compound  case  functional  remark  impurity segregation energy at its preferred segregation site, relative to its preferred site in bulk copper (negative if bound) [eV]
Si at the Σ9 (114)[1-10] symmetric tilt grain boundary in fcc Cu  0.92 solute atoms per nm²  r2SCAN meta-GGA  this method missed its lab check; a lower structure may exist  -0.12